Computed values

NbS2Br2 in P-1, #2; r²SCAN+rVV10; energy of exfoliation 14.4 meV/Å^2; energy of exfoliation 54 meV atom⁻¹; monolayer E_vac − E_VBM 5.89 eV; E_vac − E_CBM (monolayer) 4.02 eV
copper antimony diselenide in Pm, #6; r²SCAN+rVV10; energy of exfoliation 24.5 meV/Å^2; energy of exfoliation 166 meV atom⁻¹; vacuum level difference between the two sides of the monolayer 1.06 eV; monolayer thickness t (top to bottom atomic plane) 1.41 Å